crystal, space group, case, method, remark, work function Φ [eV], expt.
CrNiTe2, P-3m1, "(11-20) slab, 4.0 Å film", DFT (PBE), doubtful, 4.61, -
BiIn2SbTe6, Cm, "ultrathin sheet, 2 layers", rev-vdW-DF2, doubtful, 5.11, -
LiBeIrCu, F-43m, "(110) slab, 5.9 Å film", DFT (PBEsol), -, 3.90, -
NiSi2 (nickel disilicide), Fm-3m, "(110) slab, 15.2 Å film", DFT (PBEsol), -, 4.70, NiSi2 (Fm-3m): work function = 5.03 eV
EuS (europium(II) sulfide), Fm-3m, "(001) slab, 11.4 Å film", DFT (PBE), doubtful, 2.92, "EuS (cubic, Fm-3m): work function = 3.3 eV"
HfTaN2, P-6m2, "(11-20) slab, 4.5 Å film", DFT-LDA, -, 4.19, -
LiAg, -, "(110) surface slab, about 13 Å thick, with Ti for the outermost Li", DFT (r2SCAN), doubtful, 4.37, -
CdSn3O4, -, "Ag substituting for Sn (site 2 of 2) in a sheet, 16.7% Ag", DFT (r2SCAN), doubtful, 5.15, -
Hf3Sb2S3, P-62m, "(10-10) surface, 18.7 Å film", DFT (PBEsol), -, 4.41, -
BaSnGe2, Cmcm, "(001) slab, 5.2 Å film", DFT-LDA, -, 3.06, -
ordered W0.5Mo0.5, -, "(010) surface slab, about 9 Å thick ({110} on the underlying cubic axes), with Ru for the outermost Mo", DFT-LDA, -, 5.06, -
ordered Sn0.5Si0.5C, P63mc, "(10-10) slab, 14.5 Å film", DFT (PBE), -, 4.98, -